PBE0 run on 2H-SiC (space group P63mc), +1.6% biaxial strain in the (11-20) plane, other dimensions held finished: calculated band gap = 3.8 eV [experimental value: unstrained SiC (2H, P63mc): band gap 3.3 eV (298 K, indirect, approximate)]